Simulation summary

We ran rev-vdW-DF2 on an ordered monolayer of the carboxylic acid C9H18O2 (R-COOH → RCOO* + ½ H2, R = octyl) on bare Re(0001) substrate (5.08 molecules per square nanometre, with 1 in the computational cell) (remark: this kind of calculation missed its lab check) and found that its d_SAM (top uncoated-surface atom to top adsorbate atom, excl. H) is 12.0 angstrom.